Simulation summary

With r2SCAN, we obtain for purple gold (AuAl2) a theoretical bandgap of 0.00 eV. In experiments on AuAl2 (Fm-3m), the band gap is 0 eV (a metal, no gap).
With r2SCAN, we obtain for wurtzite-derived Mg2SbN3 in Cmc21 an a-axis lattice thermal conductivity at 300 K (r2SCAN, phonon BTE) of 38.33 W/(m K), a lattice thermal cond. κ_latt ∥ b (T = 300 K, r2SCAN, Boltzmann eq.) of 38.87 W/(m K), a κ_ph ∥ c (300 K, BTE, r2SCAN) of 47.82 W/(m K), a κ-weighted median phonon MFP (r2SCAN, BTE, 300 K) of 276.3 nm, an isotope-pure κ_ph at T = 300 K, averaged over directions (BTE, r2SCAN) of 43.19 W/(m K) and a Γ_4ph/Γ_total of heat-carrying phonons at 300 K (r2SCAN, BTE) of 2.4 %.
With PBEsol, we obtain for Mg2Ni3Sn2 in R3m a mass per unit volume of 6.93 g/cc, a ΔE vs. competing phases of -20 meV/atom and a density of states at the Fermi level of 0.50 per eV per atom.
With r2SCAN+rVV10, we obtain for Zn2TeS in P-4m2 a compression modulus of 64 GPa.